Formula; Method; Remark; per-atom formation energy [eV per atom]
amorphous Si44Mg36Al20 oxide; r2SCAN; a learned potential made the glass; -2.968
amorphous Si91Al9 oxide; r2SCAN; a learned potential made the glass; -2.932
amorphous Se-Ge-Te (29 at.% Ge and 25.6 at.% Te, balance Se); r2SCAN+D3; a learned potential made the glass; -0.0882
amorphous Se-As-Sb-Ga (24 at.% As, 22 at.% Sb and 11.5 at.% Ga, balance Se); r2SCAN+D3; a learned potential made the glass; -0.186
amorphous lanthanum silicon titanium oxide (La₀.₅Si₀.₄₃Ti₀.₀₇O₁.₇₅); r2SCAN; a learned potential made the glass; -3.373
amorphous aluminum lanthanum silicon tantalum oxide (Al₀.₄₀₅La₀.₂₆Si₀.₁₈₅Ta₀.₁₅O₁.₇₄₃); r2SCAN; a learned potential made the glass; -3.246
amorphous S-As-Si-Sb (24 at.% As, 11.5 at.% Si and 11 at.% Sb, balance S); r2SCAN+D3; a learned potential made the glass; -0.284
amorphous aluminum lanthanum silicon oxide (Al₀.₇₅La₀.₂Si₀.₀₅O₁.₅₂₅); r2SCAN; a learned potential made the glass; -3.253
amorphous S-Si-As (20 at.% Si and 5 at.% As, balance S); r2SCAN+D3; a learned potential made the glass; -0.382
amorphous Se-S-Sb-Ge (25.6 at.% S, 24 at.% Sb and 13.5 at.% Ge, balance Se); r2SCAN+D3; a learned potential made the glass; -0.220
amorphous Si₂₆.₄La₁₀.₃O₅₃.₁N₁₀.₁; r2SCAN; a learned potential made the glass; -2.807
amorphous silicon yttrium aluminum oxide (Si₀.₄₅Y₀.₃₆Al₀.₁₉O₁.₇₂₅); r2SCAN; a learned potential made the glass; -3.274
amorphous Se-As-Ge-Si (24 at.% As, 11.5 at.% Ge and 10 at.% Si, balance Se); r2SCAN+D3; a learned potential made the glass; -0.162
amorphous Si50Y36Al14 oxide; r2SCAN; a learned potential made the glass; -3.26
amorphous Ge25Ga15Si10S50; r2SCAN+D3; a learned potential made the glass; -0.395
amorphous magnesium aluminum tantalum oxide (Mg₀.₄₁Al₀.₃₅Ta₀.₂₄O₁.₅₃₅); r2SCAN; a learned potential made the glass; -2.994
amorphous S-Si-Te-Sb (19 at.% Si, 8.8 at.% Te and 8 at.% Sb, balance S); r2SCAN+D3; a learned potential made the glass; -0.393
amorphous S-As-Ga (25 at.% As and 15 at.% Ga, balance S); r2SCAN+D3; a learned potential made the glass; -0.283
amorphous magnesium aluminum tantalum oxide (Mg₀.₄₈Al₀.₃₅Ta₀.₁₇O₁.₄₃); r2SCAN; a learned potential made the glass; -2.975
amorphous Ta44Si36La20 oxynitride with 40% N; r2SCAN; a learned potential made the glass; -2.281
amorphous lanthanum silicon aluminum oxide (La₀.₆₅Si₀.₂₂Al₀.₁₃O₁.₆₁); r2SCAN; a learned potential made the glass; -3.471
amorphous Si42.5Al40.5La17 oxide; r2SCAN; a learned potential made the glass; -3.146
amorphous Ge25As9S66; r2SCAN+D3; a learned potential made the glass; -0.225
amorphous strontium silicon aluminum oxide (Sr₀.₅Si₀.₂₆Al₀.₂₄O₁.₃₈); r2SCAN; a learned potential made the glass; -3.181
amorphous S-Si-As (20 at.% Si and 15 at.% As, balance S); r2SCAN+D3; a learned potential made the glass; -0.428
amorphous silicon aluminum yttrium oxide (Si₀.₅₄₅Al₀.₄₀₅Y₀.₀₅O₁.₇₇₂); r2SCAN; a learned potential made the glass; -3.023
amorphous Si90Ti10 oxynitride with 34% N; r2SCAN; a learned potential made the glass; -2.17
amorphous S-Ge-Ga (32.5 at.% Ge and 15 at.% Ga, balance S); r2SCAN+D3; a learned potential made the glass; -0.359
amorphous S-Ge (18 at.% Ge, balance S); r2SCAN+D3; a learned potential made the glass; -0.116
amorphous S-Ge-As (35 at.% Ge and 25 at.% As, balance S); r2SCAN+D3; a learned potential made the glass; -0.0994
amorphous S-As-Sb (27 at.% As and 18 at.% Sb, balance S); r2SCAN+D3; a learned potential made the glass; -0.117
amorphous aluminum magnesium silicon titanium oxide (Al₀.₆Mg₀.₁₉Si₀.₁₅Ti₀.₀₆O₁.₅₁); r2SCAN; a learned potential made the glass; -3.06